First-principles data

MgMnZn6 (space group Amm2), (010) surface, 12.4 Å film / GGA-PBEsol / electronic density of states near the Fermi level (within about 0.2 eV): 0.464 states/eV per atom / electron spin polarization in an energy window around E$_{F}$: -22.12 % / largest single-site spin moment (m$_{max}$): 2.908 Bohr magnetons